DFT results

Q: What does PET-MAD-S 1.6+D3(BJ) (machine-learned potential) give for Rb2NaAgTiSe4 (space group C222)?
A: The bulk modulus is 20 GPa.

Q: What does r2SCAN+D3(BJ) give for ZrSSe (space group R3̄m) (at the lattice parameters of PtSSe)?
A: The lowest optical phonon at the zone centre (negative if imaginary) is 50.51 cm⁻¹.

Q: What does SCAN give for IrIn₂ (space group Fm3̄m)?
A: The density of states within about 0.2 eV of the Fermi level is 0.458 states/eV per atom and the mean Fermi velocity is 8.659 10⁵ m/s.

Task: estimate the PET-MAD-S 1.6 (machine-learned potential) result for Sc₃MgAg₂ (space group P4/mmm).
Answer: volume 21.0 Å³ per atom

Q: What does r2SCAN+D3(BJ) give for AgInSiSe₄ (space group I4̄)?
A: The volume is 25.3 Å³ per atom.

Q: What does PBEsol give for ScZrRhCu (space group F4̄3m) ((001)-plane biaxial strain: +0.75%)?
A: The calculated band gap is 0.00 eV.

Q: What does r2SCAN give for BaSbAs (space group P21/m) (remark: doubtful)?
A: The density of states within about 0.2 eV of the Fermi level is 0.291 states/eV per atom.

Task: estimate the PBEsol result for NaAlAsH (space group P6₃mc) (pressure: 3 GPa).
Answer: volume 17.1 Å³ per atom

Q: What does SCAN give for H₂Pb₂Se₂BrCl (space group Cm) (remark: doubtful: it includes the strain energy of another functional's geometry)?
A: The energy of mixing from HPbSeBr and HPbSeCl in the C2/m structure is 0.189 meV/atom.

Q: What does HSE06 give for Ba₂AlSi₃ (space group Imm2) (at the lattice parameters of Ca₂AlSi₃)?
A: The density of states within about 0.2 eV of the Fermi level is 0.341 states/eV per atom.

Q: What does PET-OMat-S (machine-learned potential) give for YAuAgAl (space group F4̄3m)?
A: The shear modulus (Hill average) is 12.69 GPa, the Young's modulus (Hill average) is 36.39 GPa, the elastic constant C11 is 106.6 GPa, the elastic constant C12 is 83.96 GPa, the elastic constant C44 is 13.71 GPa and the Poisson's ratio (Hill average) is 0.434.

Task: estimate the r2SCAN result for ZrMo2O8 (space group Pmn21).
Answer: static dielectric constant 11.8

Q: What does LDA give for SnMo₃Se₈ (space group R3̄)?
A: The density of states within about 0.4 eV of the Fermi level is 0.821 states/eV per atom, the spin polarisation near the Fermi level is -5.77 % and the largest spin moment on one atom is 0.651 μB.

Task: estimate the r2SCAN+D3(BJ)-ATM+SOC result for Cu₂SnCl₆ (space group R3).
Answer: hole mass (harmonic mean over directions) 3.116 m_e

Q: What does r2SCAN give for CdTiTa (space group P4/nmm)?
A: The resistivity times mean free path, ρλ (along c) is 68.11 10⁻¹⁶ Ω m².

Q: What does HSE06 give for B2 CoAl ((111)-plane biaxial strain: +2%) (remark: without LO-TO splitting)?
A: The highest zone-center phonon is 349 cm⁻¹.